At the PBEsol on r2SCAN geometries level, an isolated Ru atom dissolved in a-SiO2 (OH:Si = 1:6) (total charge -1, E_F halfway between the band edges, sample mean over cells with the metal at each cell's lowest-energy site) (remark: not checked against measurements; the glass is a bond-switching model) shows a heat of solution relative to bulk Ru of 5.97 eV and a solution energy relative to a free ruthenium atom of -1.80 eV. At the r2SCAN+rVV10 on rescaled r2SCAN geometries level, I trapped at a vacancy of Cu in CuAl2 (copper dialuminide) in I4/mcm (I with 3 Cu and 10 Al neighbors, one Al leaving its site to form the antisite Al_Cu, incl. vacancy formation, μ_I from I2(g), μ_Cu from pure Cu) (remark: not checked against measurements) shows a solution energy E_sol excluding zero-point energy of 3.37 eV and a dissolution energy with r2SCAN zero-point correction of 3.39 eV.